DFT results

compound & case & method & remark & result \\
\hline
gas-phase reaction As(OH)3 → As(OH)2 + OH & - & PBE0-D3(BJ) & not checked against measurements & bond dissociation energy at 298 K (as an enthalpy) 371.2 kJ/mol; molar reaction entropy Δ_rS_m at 298 K and 1 bar 162 J/(mol K) \\
gas-phase reaction SiMe4 → SiMe3 + Me & - & PBE0-D3(BJ) & - & bond dissociation energy at 298 K (as an enthalpy) 372.7 kJ/mol; molar reaction entropy Δ_rS_m at 298 K and 1 bar 175 J/(mol K) \\
the gas-phase reaction PMe2I → PMe2 + I & - & PBE0-D3(BJ) & - & bond dissociation energy at 298 K (as an enthalpy) 227.3 kJ/mol; molar reaction entropy Δ_rS_m at 298 K and 1 bar 131 J/(mol K) \\
gas-phase reaction ZrCl3(NEtMe) → ZrCl2(NEtMe) + Cl & - & CCSD(T)//PBE0-D3(BJ) & not checked against measurements & bond dissociation energy at 298 K (as an enthalpy) 483.2 kJ/mol \\
gas-phase reaction TaPhF4 → TaF4 + Ph & - & PBE0-D3(BJ) & not checked against measurements & bond dissociation energy at 298 K (as an enthalpy) 326.2 kJ/mol; molar reaction entropy Δ_rS_m at 298 K and 1 bar 188 J/(mol K) \\
the gas-phase reaction NbF5(NHMe2) → NbF5 + HNMe2 & - & PBE0-D3(BJ) & not checked against measurements & bond dissociation energy at 298 K (as an enthalpy) 125.5 kJ/mol; molar reaction entropy Δ_rS_m at 298 K and 1 bar 165 J/(mol K) \\
gas-phase reaction GaH2(OMe) → GaH2 + OMe & - & ωB97M-V//PBE0-D3(BJ) & not checked against measurements & bond dissociation energy at 298 K (as an enthalpy) 385.3 kJ/mol; G(products) − G(reactants) at 298 K and 1 bar 339 kJ/mol; G(products) − G(reactants) at 500 K and 1 bar 307 kJ/mol; G(products) − G(reactants) at 700 K and 1 bar 276 kJ/mol \\
gas-phase reaction Si(nPr)Cl3 → SiCl3 + nPr & - & PBE0-D3(BJ) & - & bond dissociation energy at 298 K (as an enthalpy) 364.8 kJ/mol; molar reaction entropy Δ_rS_m at 298 K and 1 bar 195 J/(mol K) \\
gas-phase reaction Ag(hfac)(CO) → Ag(hfac) + CO & hfac: hexafluoroacetylacetonato & ωB97M(2)//PBE0-D3(BJ) & not checked against measurements & bond dissociation energy at 298 K (as an enthalpy) 99.0 kJ/mol \\
gas-phase reaction GaMe2(NiPr2) → GaMe2 + NiPr2 & - & CCSD(T)//PBE0-D3(BJ) & not checked against measurements & bond dissociation energy at 298 K (as an enthalpy) 339.6 kJ/mol \\
gas-phase reaction Si(NMe2)(OiPr)3 → Si(NMe2)(OiPr)2 + OiPr & - & CCSD(T)//PBE0-D3(BJ) & not checked against measurements & bond dissociation energy at 298 K (as an enthalpy) 529.3 kJ/mol \\
the gas-phase reaction CuCl(NCMe) → CuCl + MeCN & NCMe: acetonitrile & ωB97M(2)//PBE0-D3(BJ) & this method missed its lab check & bond dissociation energy at 298 K (as an enthalpy) 191.6 kJ/mol \\